Simulation summary

## Hf2Ba3O5S2 (space group I4/mmm), conduction-band electrons
r2SCAN+SOC results
Seebeck coefficient at 300 K (doping 1e+18 per cm³): -543 μV/K
Seebeck coefficient at 300 K (doping 1e+19 per cm³): -346 μV/K
Seebeck coefficient at 300 K (doping 1e+20 per cm³): -160 μV/K
Seebeck coefficient at 300 K (doping 1e+21 per cm³): -38 μV/K

## Ru3TiO8 (space group Immm)
r²SCAN results
magnetic moment: 0.0 μB per atom

## Nb7BaO9 (space group P4/mmm)
r²SCAN results
plasma energy: 3.0 eV
root mean square Fermi speed: 0.46 ×10⁶ m/s
states of both spins at Fermi level: 0.20 per eV per atom
electron phonon coupling lambda: 0.30
transport electron phonon coupling: 0.33
phonon energy below which half of the transport coupling lies: 26 meV

## Ge3TeSe2 (space group P21/m), holes
r2SCAN+SOC results
remark: The undoped crystal's own electrons and holes change the coefficient by 10 μV/K or more up to 10¹⁸ per cm³ at 300 K, up to 10¹⁹ at 600 K and up to 10²⁰ at 900 K, and the second set's often at heavier doping and lower temperature too. Those values, of which some even have their sign reversed, hang on the gap, and on giving electrons and holes the same relaxation time. r2SCAN usually makes a gap too narrow. HSE06 gives these bands a gap of 0.42 eV
highest power factor over relaxation time (300 K): 4.9 ×10¹⁰ W/(m K² s)
highest power factor over relaxation time (600 K): 9.5 ×10¹⁰ W/(m K² s)
highest power factor over relaxation time (900 K): 12 ×10¹⁰ W/(m K² s)